* clean monoclinic HfO2(-111) slab, surface Hf atom (bonded to 6 O, and to N of the adsorbate; 0.8 Å below the adsorbate-free surface's top heavy atom; one of 2 alike) beside intact adsorbed ZrCp(NMe2)3, adsorption density 0.76 nm⁻²: r2SCAN+rVV10 min. Hf-O bond distance 2.09 Å, maximum Hf–O bond length 2.26 Å, substrate–adsorbate bond distance d(Hf–N) 2.30 Å